Calculated properties

When a neutral missing N atom (v$_{\mathrm{N}}$) (site 1 of 3) in Sc$_3$In$_2$N$_5$ in C2/m, No. 12 (30-atom cell, from the pure elements) is calculated with LDA (remark: doubtful: it includes the strain energy of another functional's geometry), the defect formation enthalpy ΔH$_f$ is 3.28 eV.

When a neutral S vacancy in MoSSe in P-6m2 (24-atom cell, from the pure elements) is calculated with revPBE (remark: doubtful: it includes the strain energy of another functional's geometry), the defect formation enthalpy ΔH$_f$ is 2.55 eV.

When a neutral missing F atom (v$_{\mathrm{F}}$) (site 1 of 2) in CsHgF$_3$ in P4/mmm, No. 123 (under +2% of biaxial strain in the (001) plane, 30-atom cell, from the pure elements) is calculated with PBE, the defect formation enthalpy ΔH$_f$ is 2.83 eV.

When a neutral missing Zr atom (v$_{\mathrm{Zr}}$) (site 1 of 2) in a sheet of HfZr$_2$TaS$_8$ (24-atom cell, from the pure elements) is calculated with PBEsol, the defect formation enthalpy ΔH$_f$ is 6.96 eV.